Computed values

PBEsol gives monoclinic Hf2Zr2TiCrN6 (C2, #5) (remark: not the ground state) an enthalpy of mixing ΔH_mix from the Imm2 end members HfZrTiN3 and HfZrCrN3 of 23.39 meV atom⁻¹, an isotropic Poisson ratio (VRH) of 0.258, a polycrystalline longitudinal sound velocity of 7.150 km/s, a vt (polycrystal) of 4.081 km/s and a θD^el of 610.5 K.